DFT results

[r2SCAN+rVV10] short-circuited Ru(0001)/Pca2_1-Hf0.5Zr0.5O2(111)/Ru(0001) heterostructure, 6 cation planes thick, ordered alloy, hcp Ru strained to fit the film, abrupt single-domain model, polarization counted from cubic fluorite, with Y in place of all the outermost cations and 1/2 O removed for each outermost cation at its top interface, polarized toward the top interface, at the interface that the polarization points toward (remark: not checked against measurements; the film reconstructed here): number of contacts per unit area between film O and electrode Ru atoms = 6.6 per nm², d_min(O_film–Ru_electrode) = 2.06 Å, mean separation of film O and electrode Ru atoms in contact across the interface = 2.17 Å, number of contacts per unit area between film Y and electrode Ru atoms = 30.9 per nm², d_min(Y_film–Ru_electrode) = 3.00 Å, mean separation of film Y and electrode Ru atoms in contact across the interface = 3.44 Å